Calculated properties

Formula & Space group & Theory & Theoretical band gap [eV] & expt. \\
\hline
Sb2S3 & R-3m & HSE & 0.6 & Sb2S3 (stibnite, Pnma): band gap = 1.72 eV \\